YRu4Sn6 (I-42m): theory against experiment

Lattice constant c: calculated: r2SCAN 9.801 Å | measured: 9.786 Å
Lattice constant a: calculated: r2SCAN 6.867 Å | measured: 6.84 Å